At the HSE06 on r2SCAN geometries level, Se-doped AlN (P63mc, 6.25% of N sites substituted, 3.0×10²¹ cm⁻³) (periodic array of neutral dopants, at the undoped r2SCAN lattice, no spin-orbit coupling) (remark: not checked against measurements) shows a calculated band gap of the undoped host of 5.584 eV.
According to LAK on r2SCAN geometries, 4H-SiC (P63mc) at a substitutional Pb doping level of 7.6×10²⁰/cm³ (1.56% of Si lattice sites) (periodic array of neutral dopants, site beside 4 C (hexagonal), at the undoped r2SCAN lattice, site symmetry 3m, no spin-orbit coupling) (remark: not checked against measurements) has a calculated band gap of the undoped host of 3.008 eV.
According to HSE06 on r2SCAN geometries, O-doped GaSb (F-43m, 6.25% of Sb sites substituted, 1.1×10²¹ cm⁻³) (periodic array of neutral dopants, at the undoped r2SCAN+rVV10 lattice, site symmetry 3m, no spin-orbit coupling) (remark: not checked against measurements) has a calculated band gap of the undoped host of 0.838 eV.
At the TASK on r2SCAN geometries level, GaAlAs$_{2}$ (P-4m2) doped with tellurium to 6.8×10²⁰ cm⁻³ (3.12% of the arsenic sites) (ordered alloy, periodic array of neutral dopants, at the undoped r2SCAN lattice, no spin-orbit coupling) (remark: not checked against measurements) shows a calculated band gap of the undoped host of 1.996 eV.
At the LAK on r2SCAN geometries level, 3C-SiC (F-43m) with S on 3.12% of the Si sites (1.5×10²¹ cm⁻³) (periodic array of neutral dopants, at the undoped r2SCAN lattice, site symmetry 3m, no spin-orbit coupling) (remark: not checked against measurements) shows a calculated band gap of the undoped host of 2.134 eV and a calculated gap between the doped cell's filled and empty bands (at the sampled k-points) of 0.652 eV.
At the LAK on r2SCAN geometries level, C-doped GaSb (F-43m, 6.25% of Sb sites substituted, 1.1×10²¹ cm⁻³) (periodic array of neutral dopants, at the undoped r2SCAN+rVV10 lattice, no spin-orbit coupling) (remark: not checked against measurements) shows a calculated band gap of the undoped host of 0.754 eV.
According to LAK on r2SCAN geometries, rutile GeO$_{2}$ (P42/mnm) doped with Zr on 2.08% of the Ge sites (7.5×10²⁰ cm⁻³) (periodic array of neutral dopants, at the undoped r2SCAN lattice, no spin-orbit coupling) (remark: not checked against measurements) has a calculated band gap of the undoped host of 2.869 eV and a calculated gap between the doped cell's filled and empty bands (at the sampled k-points) of 2.987 eV.
According to HSE06 on r2SCAN geometries, SnO2 (P42/mnm) with I on 2.08% of the O sites (1.1×10²¹ cm⁻³) (periodic array of neutral dopants, at the undoped r2SCAN lattice, site symmetry m, no spin-orbit coupling) (remark: not checked against measurements) has a calculated band gap of the undoped host of 2.828 eV.